rutile SnO2 (P42/mnm), +2.4% biaxial strain in the (110) plane | LDA | calculated direct band gap 0.511 eV [experiment: unstrained SnO2 (tetragonal, P42/mnm): band gap = 3.6 eV]
MgZn4SSe4 (No. 119), under uniaxial strain of -1% in the [001] direction | DD-r²SCANH | calculated direct band gap 3.217 eV
LaAuO2 (No. 166), +1.5% (0001) biaxial strain | PBEsol | calculated direct band gap 2.403 eV
arsenopyrite-type RuSbTe (No. 14) | DD-RSH-CAM+SOC | calculated direct band gap 1.396 eV [experiment: band gap = 0.5 eV]
BiN2F5 (Immm), +2.4% shear strain between [010] and [100] | HSE06+D3(BJ) | calculated direct band gap 4.849 eV | E_strained − E_unstrained 0.273 meV/atom | shear stress 0.090 GPa
ScInCdSe3 (No. 63) | r²SCAN0 (remark: doubtful: this method may have relaxed the cell to another structure than the given one) | calculated direct band gap 2.860 eV
MgSnBr6 (R-3), +1.5% biaxial strain in the (0001) plane | HSE06 | calculated direct band gap 2.254 eV | E_strained − E_unstrained 1.193 meV/atom | average in-plane stress (tensile positive) 0.442 GPa
Pb2AlTaO6 (Fm-3m), -3% biaxial strain in the (001) plane, other dimensions held | HSE06 | calculated direct band gap 3.560 eV | E_strained − E_unstrained 33.94 meV/atom | average in-plane stress (tensile positive) -15.88 GPa
Al2GeTe (No. 122), +1.5% shear, axes [100] and [001] | LDA | calculated direct band gap 0.939 eV
anticotunnite dilithium sulfide, -1% (100) biaxial strain | DD-r²SCANH | calculated direct band gap 6.209 eV
CuAu-ordered GaAlN2 (No. 115), pressure: 6 GPa | HSE06 | calculated direct band gap 4.410 eV
Be4Se3O (P-43m), +2% uniaxial strain along [110], other dimensions held | SOGGA11-X | calculated direct band gap 4.451 eV
zinc telluride (No. 166) | HSE06+D3(BJ) | calculated direct band gap 1.702 eV [experiment: ZnTe (zinc blende, F-43m): band gap = 2.25 eV]
PNO (No. 145) | DSH | calculated direct band gap 9.127 eV
SbNS2Cl6 (Immm), at 0.5 GPa | r²SCAN+D3(BJ) | calculated direct band gap 1.793 eV
MgCdS2 (No. 160) | HSE06 | calculated direct band gap 2.795 eV
B2Al2PAs3 (Cm) | HSE06 | calculated direct band gap 1.349 eV
Hg2SiGeP4 (No. 82) | OFR2 | calculated direct band gap 0.726 eV
InGaAl2P4 (Amm2) | HSE06 | calculated direct band gap 2.204 eV
Mg5SSeTe3 (No. 160) | PBEsol | calculated direct band gap 1.592 eV
Rb2PdS2 (No. 71) | CAM-B3LYP | calculated direct band gap 5.801 eV
LaSc3N4 (P-43m) | HSE06 | calculated direct band gap 3.192 eV
InAlTe3 (No. 11), +1.2% shear, axes [010] and [001] | HSE06+D3 | calculated direct band gap 1.297 eV | E_strained − E_unstrained 0.078 meV/atom | shear stress 0.059 GPa
magnesium dibromide (No. 186) | LDA | calculated direct band gap 4.057 eV [experiment: MgBr2 (P-3m1): band gap = 8.2 eV]